First-principles data

Compound  System  Method  Remark  Result
perovskite-type SrTiO$_{3}$ in which barium replaces 3 of the strontium atoms in 4 formula units  cell relaxed to zero stress, most favorable configuration found, in space group Pm  r2SCAN+rVV10  not checked against measurements; a lower form of the perovskite cell exists  Sr-site ECoN 11.7; maximum strontium offset with respect to its site in the ideal structure 0.13 Å; mean titanium–ligand distance 1.955 Å; min. Ti bond length 1.876 Å; Ti-site ECoN 5.4; maximum titanium offset with respect to its site in the ideal structure 0.17 Å
orthorhombic antipolar ZrO$_{2}$ (space group No. 61, Pbca) containing strontium on 3.12% of its cation sites and charge-balancing oxygen vacancies on 1.56% of its O sites  zero stress, one Zr$_{31}$SrO$_{63}$ special quasirandom structure (SQS)  r2SCAN+rVV10  -  effective coordination of Sr atoms 6.3; mean Sr bond length 2.454 Å; effective coordination of Zr atoms 6.7; mean Zr bond length 2.145 Å; effective coordination of O atoms 3.4; mean O bond length 2.145 Å
(Y, Al) co-substituted perovskite SrTiO$_{3}$ (2 Y on Sr sites and 2 Al on Ti sites per 8 formula units)  P1, one SQS, σ$_{ij}$ = 0  r2SCAN+rVV10  not checked against measurements  Sr-site ECoN 10.2; maximum strontium offset with respect to its site in the ideal structure 0.14 Å; mean titanium–ligand distance 1.946 Å; min. Ti bond length 1.846 Å; Ti-site ECoN 5.9; maximum titanium offset with respect to its site in the ideal structure 0.09 Å
tetragonal P42/nmc Hf$_{0.5}$Zr$_{0.5}$O$_{2}$ with Sr substituting 6.25% of the cation sites and charge-compensating vacancies on 3.12% of the O sites  lattice-matched to the polar phase's (111) plane under +2% biaxial strain, own minimum-energy orientation, cation disorder from a single Hf$_{15}$Zr$_{15}$Sr$_{2}$O$_{62}$ SQS  r2SCAN+rVV10  the tetragonal cell is distorted, and is tetragonal only on average  effective coordination of Sr atoms 7.3; mean Sr bond length 2.484 Å; effective coordination of Hf atoms 6.4; mean Hf bond length 2.129 Å; effective coordination of Zr atoms 6.8; mean Zr bond length 2.164 Å
P21/c monoclinic phase of HfO$_{2}$ with Sr dopants at 3.12% of cation sites and charge-neutralizing O vacancies at 1.56% of sites  lattice-matched to the polar phase's (111) plane under +3% biaxial strain, own minimum-energy orientation, cation disorder from a single Hf$_{31}$SrO$_{63}$ SQS  r2SCAN+rVV10  -  effective coordination of Sr atoms 5.8; mean Sr bond length 2.412 Å; effective coordination of Hf atoms 6.6; mean Hf bond length 2.126 Å; effective coordination of O atoms 3.3; mean O bond length 2.126 Å
Sr-doped polar orthorhombic Hf$_{0.75}$Zr$_{0.25}$O$_{2}$ (Pca2₁) with Sr on 3.12% of cation sites and charge-compensating vacancies on 1.56% of O sites  zero stress, one Hf$_{23}$Zr$_{8}$SrO$_{63}$ special quasirandom structure (SQS)  r2SCAN+rVV10  -  effective coordination of Sr atoms 6.3; mean Sr bond length 2.438 Å; effective coordination of Hf atoms 6.7; mean Hf bond length 2.131 Å; effective coordination of Zr atoms 6.5; mean Zr bond length 2.136 Å
orthorhombic antipolar ZrO$_{2}$ (space group No. 61, Pbca) containing strontium on 3.12% of its cation sites and charge-balancing oxygen vacancies on 1.56% of its O sites  lattice-matched to the polar phase's (001) plane under +2% biaxial strain, own minimum-energy orientation, cation disorder from a single Zr$_{31}$SrO$_{63}$ SQS  r2SCAN+rVV10  -  effective coordination of Sr atoms 6.3; mean Sr bond length 2.482 Å; effective coordination of Zr atoms 6.6; mean Zr bond length 2.155 Å; effective coordination of O atoms 3.3; mean O bond length 2.155 Å